Computed values

When an isolated neutral Sc–Re atom pair (lowest-energy electronic solution found, vs. two non-interacting atoms) is calculated with scalar-relativistic ωB97M-V (remark: not checked against measurements), the interaction energy (0.7 Å apart) is 643.8 eV, the interaction energy (0.8 Å apart) is 373.0 eV and the interaction energy (0.9 Å apart) is 219.6 eV.
We ran scalar-relativistic Hartree-Fock on an isolated neutral Be–Y atom pair (lowest-energy electronic solution found, vs. two non-interacting atoms) (remark: not checked against measurements) and found that its interaction energy (1.4 Å apart) is 9.546 eV, its interaction energy (1.5 Å apart) is 7.183 eV, its interaction energy (1.6 Å apart) is 5.465 eV, its interaction energy (1.8 Å apart) is 2.893 eV, its interaction energy (2 Å apart) is 1.346 eV and its interaction energy (2.2 Å apart) is 0.425 eV.
We ran scalar-relativistic PBE0 on an isolated neutral O–Sr atom pair (lowest-energy electronic solution found, vs. two non-interacting atoms) (remark: not checked against measurements) and found that its interaction energy (1 Å apart) is 41.95 eV, its interaction energy (1.1 Å apart) is 23.65 eV, its interaction energy (1.2 Å apart) is 12.80 eV, its interaction energy (1.3 Å apart) is 6.121 eV, its interaction energy (1.4 Å apart) is 1.853 eV and its interaction energy (1.5 Å apart) is -0.913 eV.
We ran scalar-relativistic LDA on an isolated neutral F–Te atom pair (lowest-energy electronic solution found, vs. two non-interacting atoms) (remark: not checked against measurements) and found that its interaction energy (0.2 Å apart) is 8532.1 eV, its interaction energy (0.25 Å apart) is 5249.7 eV, its interaction energy (0.3 Å apart) is 3457.0 eV, its interaction energy (0.35 Å apart) is 2406.6 eV, its interaction energy (0.4 Å apart) is 1726.7 eV and its interaction energy (0.45 Å apart) is 1251.4 eV.
When an isolated neutral Sc–Ir atom pair (lowest-energy electronic solution found, vs. two non-interacting atoms) is calculated with scalar-relativistic PBE0 (remark: not checked against measurements; lacks spin-orbit coupling, which matters here), the interaction energy (1 Å apart) is 133.3 eV, the interaction energy (1.1 Å apart) is 79.22 eV, the interaction energy (1.2 Å apart) is 45.92 eV, the interaction energy (1.3 Å apart) is 25.18 eV, the interaction energy (1.4 Å apart) is 12.35 eV and the interaction energy (1.5 Å apart) is 4.557 eV.
We ran scalar-relativistic r2SCAN on an isolated neutral V–Lu atom pair (lowest-energy electronic solution found, vs. two non-interacting atoms) (remark: not checked against measurements; r2SCAN's free V atom has a configuration that isn't the lowest in CCSD(T)) and found that its interaction energy (1.6 Å apart) is 5.411 eV, its interaction energy (1.8 Å apart) is 1.295 eV, its interaction energy (2 Å apart) is -0.295 eV and its interaction energy (2.2 Å apart) is -1.293 eV.
We ran scalar-relativistic PBE0 on an isolated pair of neutral Mg and Sr atoms (lowest electronic state found, relative to the separate atoms) (remark: not checked against measurements) and found that its interaction energy (0.5 Å apart) is 957.3 eV, its interaction energy (0.6 Å apart) is 548.9 eV, its interaction energy (0.7 Å apart) is 325.3 eV, its interaction energy (0.8 Å apart) is 206.2 eV, its interaction energy (0.9 Å apart) is 139.1 eV and its interaction energy (1 Å apart) is 97.96 eV.
We ran scalar-relativistic CCSD(T) on an isolated pair of neutral Ar and In atoms (lowest electronic state found, relative to the separate atoms) (remark: not checked against measurements) and found that its interaction energy (1.3 Å apart) is 46.77 eV, its interaction energy (1.4 Å apart) is 32.59 eV, its interaction energy (1.5 Å apart) is 22.69 eV, its interaction energy (1.6 Å apart) is 15.83 eV, its interaction energy (1.8 Å apart) is 7.806 eV and its interaction energy (2 Å apart) is 3.938 eV.
We ran scalar-relativistic ωB97M-V on an isolated neutral Na–Mg atom pair (lowest-energy electronic solution found, vs. two non-interacting atoms) (remark: not checked against measurements) and found that its interaction energy (0.8 Å apart) is 94.71 eV, its interaction energy (0.9 Å apart) is 57.94 eV, its interaction energy (1 Å apart) is 36.58 eV, its interaction energy (1.1 Å apart) is 24.04 eV, its interaction energy (1.2 Å apart) is 16.55 eV and its interaction energy (1.3 Å apart) is 11.94 eV.
We ran scalar-relativistic CCSD(T) on an isolated pair of neutral Li and Ir atoms (lowest electronic state found, relative to the separate atoms) (remark: not checked against measurements; lacks spin-orbit coupling, which matters here) and found that its interaction energy (1.3 Å apart) is 6.085 eV, its interaction energy (1.4 Å apart) is 3.476 eV, its interaction energy (1.5 Å apart) is 1.744 eV, its interaction energy (1.6 Å apart) is 0.504 eV, its interaction energy (1.8 Å apart) is -1.161 eV and its interaction energy (2 Å apart) is -2.028 eV.
We ran scalar-relativistic ωB97M-V on an isolated neutral Ca–Ba atom pair (lowest-energy electronic solution found, vs. two non-interacting atoms) (remark: not checked against measurements; the basis may hold a barely bound electron too tightly) and found that its interaction energy (0.6 Å apart) is 1056.1 eV.
We ran scalar-relativistic LDA on an isolated pair of neutral S and I atoms (lowest electronic state found, relative to the separate atoms) (remark: not checked against measurements) and found that its interaction energy (0.6 Å apart) is 908.6 eV, its interaction energy (0.7 Å apart) is 546.1 eV, its interaction energy (0.8 Å apart) is 340.9 eV, its interaction energy (0.9 Å apart) is 223.4 eV, its interaction energy (1 Å apart) is 150.4 eV and its interaction energy (1.1 Å apart) is 102.1 eV.
We ran scalar-relativistic ωB97M-V on an isolated neutral B–Pt atom pair (lowest-energy electronic solution found, vs. two non-interacting atoms) (remark: not checked against measurements; lacks spin-orbit coupling, which matters here) and found that its interaction energy (1.4 Å apart) is -1.452 eV and its interaction energy (1.5 Å apart) is -3.624 eV.
When an isolated neutral Mo–Pb atom pair (lowest-energy electronic solution found, vs. two non-interacting atoms) is calculated with scalar-relativistic LDA (remark: not checked against measurements; lacks spin-orbit coupling, which matters here), the interaction energy (1.1 Å apart) is 186.8 eV, the interaction energy (1.2 Å apart) is 123.3 eV, the interaction energy (1.3 Å apart) is 82.12 eV, the interaction energy (1.4 Å apart) is 54.90 eV, the interaction energy (1.5 Å apart) is 36.24 eV and the interaction energy (1.6 Å apart) is 23.66 eV.
When an isolated neutral Co–Kr atom pair (lowest-energy electronic solution found, vs. two non-interacting atoms) is calculated with scalar-relativistic r2SCAN (remark: not checked against measurements), the interaction energy (0.25 Å apart) is 9968.0 eV, the interaction energy (0.3 Å apart) is 6596.2 eV, the interaction energy (0.35 Å apart) is 4380.8 eV, the interaction energy (0.4 Å apart) is 3000.5 eV, the interaction energy (0.45 Å apart) is 2139.6 eV and the interaction energy (0.5 Å apart) is 1570.6 eV.
When an isolated neutral Si–Cl atom pair (lowest-energy electronic solution found, vs. two non-interacting atoms) is calculated with scalar-relativistic MP2 (remark: not checked against measurements), the interaction energy (1.5 Å apart) is 2.479 eV, the interaction energy (1.6 Å apart) is -0.622 eV and the interaction energy (1.8 Å apart) is -3.595 eV.
When an isolated pair of neutral Cu and In atoms (lowest electronic state found, relative to the separate atoms) is calculated with scalar-relativistic LDA (remark: not checked against measurements), the interaction energy (2.2 Å apart) is -2.641 eV.
We ran scalar-relativistic LDA on an isolated neutral B–Mg atom pair (lowest-energy electronic solution found, vs. two non-interacting atoms) (remark: not checked against measurements) and found that its interaction energy (0.07 Å apart) is 7901.0 eV, its interaction energy (0.1 Å apart) is 4719.5 eV, its interaction energy (0.125 Å apart) is 3317.8 eV, its interaction energy (0.15 Å apart) is 2441.4 eV, its interaction energy (0.2 Å apart) is 1464.1 eV and its interaction energy (0.25 Å apart) is 976.0 eV.
We ran scalar-relativistic PBE0 on an isolated neutral Li–Se atom pair (lowest-energy electronic solution found, vs. two non-interacting atoms) (remark: not checked against measurements) and found that its interaction energy (0.35 Å apart) is 603.0 eV, its interaction energy (0.4 Å apart) is 443.0 eV, its interaction energy (0.45 Å apart) is 331.4 eV, its interaction energy (0.5 Å apart) is 249.1 eV, its interaction energy (0.6 Å apart) is 142.7 eV and its interaction energy (0.7 Å apart) is 84.71 eV.
We ran scalar-relativistic MP2 on an isolated neutral Ti–Os atom pair (lowest-energy electronic solution found, vs. two non-interacting atoms) (remark: not checked against measurements) and found that its interaction energy (0.9 Å apart) is 213.3 eV.
We ran scalar-relativistic LDA on an isolated neutral Cr–Ga atom pair (lowest-energy electronic solution found, vs. two non-interacting atoms) (remark: not checked against measurements) and found that its interaction energy (1.2 Å apart) is 36.75 eV, its interaction energy (1.3 Å apart) is 23.11 eV, its interaction energy (1.4 Å apart) is 14.51 eV, its interaction energy (1.5 Å apart) is 9.028 eV, its interaction energy (1.6 Å apart) is 5.521 eV and its interaction energy (1.8 Å apart) is 1.349 eV.
We ran scalar-relativistic LDA on an isolated pair of neutral Mo atoms (lowest electronic state found, relative to the separate atoms) (remark: not checked against measurements) and found that its interaction energy (0.3 Å apart) is 10503.1 eV, its interaction energy (0.35 Å apart) is 7137.3 eV, its interaction energy (0.4 Å apart) is 5064.2 eV, its interaction energy (0.45 Å apart) is 3548.0 eV, its interaction energy (0.5 Å apart) is 2551.8 eV and its interaction energy (0.6 Å apart) is 1432.9 eV.
We ran scalar-relativistic MP2 on an isolated pair of neutral Be and Xe atoms (lowest electronic state found, relative to the separate atoms) (remark: not checked against measurements) and found that its interaction energy (1.6 Å apart) is 7.705 eV, its interaction energy (1.8 Å apart) is 4.234 eV, its interaction energy (2 Å apart) is 2.517 eV, its interaction energy (2.2 Å apart) is 1.588 eV, its interaction energy (2.4 Å apart) is 1.025 eV and its interaction energy (2.6 Å apart) is 0.655 eV.
We ran scalar-relativistic r2SCAN on an isolated neutral Ne–I atom pair (lowest-energy electronic solution found, vs. two non-interacting atoms) (remark: not checked against measurements) and found that its interaction energy (3 Å apart) is 0.021 eV.
When an isolated neutral Ar–Tl atom pair (lowest-energy electronic solution found, vs. two non-interacting atoms) is calculated with scalar-relativistic CCSD(T) (remark: not checked against measurements; lacks spin-orbit coupling, which matters here), the interaction energy (1 Å apart) is 173.4 eV, the interaction energy (1.1 Å apart) is 116.5 eV, the interaction energy (1.2 Å apart) is 79.71 eV, the interaction energy (1.3 Å apart) is 55.15 eV, the interaction energy (1.4 Å apart) is 38.43 eV and the interaction energy (1.5 Å apart) is 26.92 eV.
We ran scalar-relativistic PBE0 on an isolated pair of neutral N and Rh atoms (lowest electronic state found, relative to the separate atoms) (remark: not checked against measurements) and found that its interaction energy (0.15 Å apart) is 10325.5 eV, its interaction energy (0.2 Å apart) is 6065.0 eV, its interaction energy (0.25 Å apart) is 3802.7 eV, its interaction energy (0.3 Å apart) is 2481.4 eV, its interaction energy (0.35 Å apart) is 1684.7 eV and its interaction energy (0.4 Å apart) is 1187.7 eV.
When an isolated neutral C–Cu atom pair (lowest-energy electronic solution found, vs. two non-interacting atoms) is calculated with scalar-relativistic r2SCAN (remark: not checked against measurements), the interaction energy (0.125 Å apart) is 8461.3 eV, the interaction energy (0.15 Å apart) is 6127.7 eV, the interaction energy (0.2 Å apart) is 3474.9 eV, the interaction energy (0.25 Å apart) is 2137.8 eV, the interaction energy (0.3 Å apart) is 1409.5 eV and the interaction energy (0.35 Å apart) is 980.6 eV.
We ran scalar-relativistic MP2 on an isolated neutral He–Si atom pair (lowest-energy electronic solution found, vs. two non-interacting atoms) (remark: not checked against measurements) and found that its interaction energy (0.25 Å apart) is 465.9 eV, its interaction energy (0.3 Å apart) is 331.1 eV, its interaction energy (0.35 Å apart) is 247.6 eV, its interaction energy (0.4 Å apart) is 189.8 eV, its interaction energy (0.45 Å apart) is 146.3 eV and its interaction energy (0.5 Å apart) is 112.6 eV.
We ran scalar-relativistic PBE0 on an isolated neutral Br–Os atom pair (lowest-energy electronic solution found, vs. two non-interacting atoms) (remark: not checked against measurements) and found that its interaction energy (0.35 Å apart) is 9065.6 eV, its interaction energy (0.4 Å apart) is 6214.7 eV, its interaction energy (0.45 Å apart) is 4385.9 eV, its interaction energy (0.5 Å apart) is 3132.4 eV, its interaction energy (0.6 Å apart) is 1638.3 eV and its interaction energy (0.7 Å apart) is 921.5 eV.
When an isolated neutral Ru–Sn atom pair (lowest-energy electronic solution found, vs. two non-interacting atoms) is calculated with scalar-relativistic LDA (remark: not checked against measurements), the interaction energy (0.8 Å apart) is 599.9 eV, the interaction energy (0.9 Å apart) is 372.1 eV, the interaction energy (1 Å apart) is 239.0 eV, the interaction energy (1.1 Å apart) is 155.0 eV, the interaction energy (1.2 Å apart) is 100.0 eV and the interaction energy (1.3 Å apart) is 63.85 eV.
We ran scalar-relativistic r2SCAN on an isolated pair of neutral Ru and I atoms (lowest electronic state found, relative to the separate atoms) (remark: not checked against measurements) and found that its interaction energy (0.35 Å apart) is 8839.2 eV, its interaction energy (0.4 Å apart) is 6098.3 eV, its interaction energy (0.45 Å apart) is 4405.5 eV, its interaction energy (0.5 Å apart) is 3278.4 eV, its interaction energy (0.6 Å apart) is 1872.7 eV and its interaction energy (0.7 Å apart) is 1079.9 eV.
We ran scalar-relativistic PBE0 on an isolated neutral Y–Ir atom pair (lowest-energy electronic solution found, vs. two non-interacting atoms) (remark: not checked against measurements; lacks spin-orbit coupling, which matters here) and found that its interaction energy (1.8 Å apart) is -2.296 eV and its interaction energy (2 Å apart) is -4.821 eV.